DFT results

When a sheet of AsSbSeTe2 is calculated with LDA, the electron affinity is 4.36 eV.
When a two-dimensional structure of SnGeSeTe (uniaxially strained by -1.6% along a shortest lattice vector) is calculated with LDA (remark: doubtful), the electron affinity is 3.69 eV.
We ran LAK on a two-dimensional structure of WSeTe (remark: doubtful) and found that its electron affinity is 4.06 eV.
We ran WC on a two-dimensional structure of Bi₄Se₃Te₃ (remark: doubtful) and found that its electron affinity is 4.71 eV.
When a two-dimensional structure of MoWTe₄ (-0.75% in-plane biaxial strain) is calculated with LDA, the electron affinity is 3.82 eV.
When a two-dimensional structure of Sc₂Te₃ is calculated with PBEsol, the electron affinity is 4.82 eV.
We ran PBEsol on a two-dimensional structure of FePTe₃ (+4% in-plane uniaxial strain perpendicular to the shortest lattice vector, other dimensions fixed) and found that its electron affinity is 4.75 eV.
We ran r2SCAN on a two-dimensional structure of GeSe and found that its electron affinity is 3.35 eV.
When a two-dimensional structure of CdBr₂ is calculated with r2SCAN+rVV10, the electron affinity is 3.64 eV.
When a two-dimensional structure of PtTe₂ (+1% in-plane biaxial strain) is calculated with PBEsol, the electron affinity is 4.08 eV.
We ran MS2 on a two-dimensional structure of Sn₃SeS₅ (remark: doubtful) and found that its electron affinity is 4.95 eV.
We ran PBE on a two-dimensional structure of Sn₃Se₅S (+2% in-plane biaxial strain) (remark: doubtful) and found that its electron affinity is 5.38 eV.
When a two-dimensional structure of CdCl₂ is calculated with PBE0@PBE, the electron affinity is 3.13 eV.
When a two-dimensional structure of MoS₂ (uniaxially strained by -1.5% along a shortest lattice vector) is calculated with HSE06, the electron affinity is 4.13 eV.
We ran PBEsol on a sheet of SnS2 and found that its electron affinity is 5.23 eV.
We ran LDA on a sheet of Sb2STe2 (+0.75% biaxial strain in its plane) (remark: doubtful) and found that its electron affinity is 4.30 eV.
When a two-dimensional structure of Ca₂SnSe₆O is calculated with PBE (remark: doubtful), the electron affinity is 4.39 eV.
We ran HSE03 on a two-dimensional structure of Bi₂InSbTe₆ (remark: doubtful) and found that its electron affinity is 4.83 eV.
We ran HSEsol on a sheet of TiS2 and found that its electron affinity is 5.54 eV.
We ran PBEsol on a two-dimensional structure of In₅GaS₆ (constrained to the In₅GaSe₆ lattice) (remark: doubtful) and found that its electron affinity is 4.91 eV.
When a two-dimensional structure of AuCl is calculated with HSE06, the electron affinity is 3.10 eV.
We ran HSE06 on a two-dimensional structure of SnSiS₂Se₂ (remark: doubtful) and found that its electron affinity is 5.71 eV.
We ran r2SCAN on a two-dimensional structure of Ga₂SeS (remark: doubtful) and found that its electron affinity is 3.49 eV.
We ran PBEsol on a two-dimensional structure of Bi₃AsSeSTe₄ (constrained to the Bi₃SbSeSTe₄ lattice) (remark: doubtful) and found that its electron affinity is 4.62 eV.
We ran r2SCAN on a two-dimensional structure of NiIBr (+1% in-plane biaxial strain) (remark: doubtful) and found that its electron affinity is 4.33 eV.
When a two-dimensional structure of In₃GaSe₃S (-1.2% in-plane biaxial strain) is calculated with vdW-DF2 (remark: doubtful), the electron affinity is 4.40 eV.
When a two-dimensional structure of Bi₂S₃ (+1% in-plane biaxial strain) is calculated with PBEsol, the electron affinity is 5.49 eV.
When a two-dimensional structure of Ge₂SSe (+1% in-plane biaxial strain) is calculated with PBE, the electron affinity is 3.34 eV.
We ran HSE06@PBE on a sheet of Sn2SSe (+1.2% uniaxial strain along a shortest lattice vector) and found that its electron affinity is 3.30 eV.
When a two-dimensional structure of ZrSnS₄ is calculated with AM05, the electron affinity is 6.35 eV.
When a two-dimensional structure of GeS is calculated with LDA, the electron affinity is 3.78 eV.
When a two-dimensional structure of Cr₂I₂ClBr₃ (-0.5% in-plane biaxial strain) is calculated with r2SCAN (remark: doubtful), the electron affinity is 4.98 eV.